Calculated properties

gaseous Ru(O2CH)2⁻, doublet, anion of: bis(formato)ruthenium
functional: PBE0-D3(BJ)//ωB97X-D3(BJ)
remark: a ground state's spin is unsure
electronic spin-state splitting E$_{quartet}$ − E$_{doublet}$: -0.06 eV

gaseous ZrH2⁻, doublet, anion of: zirconium dihydride
functional: B2GP-PLYP-D3(BJ)//ωB97X-D3(BJ)
remark: spin-contaminated
electronic spin-state splitting E$_{quartet}$ − E$_{doublet}$: 0.19 eV

gaseous Ni(acac)2⁺, doublet, cation of: bis(acetylacetonato)nickel
functional: PBE0-D3(BJ)//ωB97X-D3(BJ)
remark: a ground state's spin is unsure
electronic spin-state splitting E$_{quartet}$ − E$_{doublet}$: 0.16 eV

gaseous ReOCl⁻, doublet, anion of: chlorooxorhenium
functional: r2SCAN-D4//ωB97X-D3(BJ)
electronic spin-state splitting E$_{quartet}$ − E$_{doublet}$: 0.39 eV

gaseous IrCl3(NH2), name: amidotrichloroiridium
functional: PBE0-D3(BJ)//ωB97X-D3(BJ)
electronic spin-state splitting E$_{quartet}$ − E$_{doublet}$: 0.09 eV

gaseous Cr(CO)5⁺, doublet, cation of: pentacarbonylchromium
functional: B2GP-PLYP-D3(BJ)//ωB97X-D3(BJ)
remark: a ground state's spin is unsure
electronic spin-state splitting E$_{quartet}$ − E$_{doublet}$: 0.43 eV

gaseous RhF2Cl⁻, doublet, anion of: chlorodifluororhodium
functional: PBE0-D3(BJ)//ωB97X-D3(BJ)
remark: a ground state's spin is unsure
electronic spin-state splitting E$_{quartet}$ − E$_{doublet}$: 0.06 eV

gaseous PdO2⁻, doublet, anion of: palladium dioxide
functional: ωB97M-V//ωB97X-D3(BJ)
remark: a ground state's spin is unsure; spin-contaminated
electronic spin-state splitting E$_{quartet}$ − E$_{doublet}$: 0.05 eV

gaseous RhOCl2, name: dichlorooxorhodium
functional: B2GP-PLYP-D3(BJ)//ωB97X-D3(BJ)
electronic spin-state splitting E$_{quartet}$ − E$_{doublet}$: 1.05 eV

gaseous Ni(NMe2)2⁺, doublet, cation of: bis(dimethylamido)nickel
functional: r2SCAN-D4//ωB97X-D3(BJ)
remark: a ground state's spin is unsure
electronic spin-state splitting E$_{quartet}$ − E$_{doublet}$: 0.19 eV

gaseous Zr(OEt), name: ethoxozirconium
functional: B2GP-PLYP-D3(BJ)//ωB97X-D3(BJ)
remark: spin-contaminated
electronic spin-state splitting E$_{quartet}$ − E$_{doublet}$: 0.45 eV

gaseous MoOCl(OMe)⁻, doublet, anion of: chloro(methoxo)oxomolybdenum
functional: B2GP-PLYP-D3(BJ)//ωB97X-D3(BJ)
electronic spin-state splitting E$_{quartet}$ − E$_{doublet}$: 0.37 eV

gaseous WF3(OH)⁻, doublet, anion of: trifluoro(hydroxo)tungsten
functional: B2GP-PLYP-D3(BJ)//ωB97X-D3(BJ)
electronic spin-state splitting E$_{quartet}$ − E$_{doublet}$: 0.28 eV

gaseous Ti(OtBu)2⁻, doublet, anion of: bis(tert-butoxo)titanium
functional: r2SCAN-D4//ωB97X-D3(BJ)
electronic spin-state splitting E$_{quartet}$ − E$_{doublet}$: 0.32 eV

gaseous Co(SiH3)(CO)⁺, doublet, cation of: carbonyl(silyl)cobalt
functional: r2SCAN-D4//ωB97X-D3(BJ)
electronic spin-state splitting E$_{quartet}$ − E$_{doublet}$: 0.48 eV

gaseous RhH⁻, doublet, anion of: rhodium monohydride
functional: r2SCAN-D4//ωB97X-D3(BJ)
electronic spin-state splitting E$_{quartet}$ − E$_{doublet}$: 0.61 eV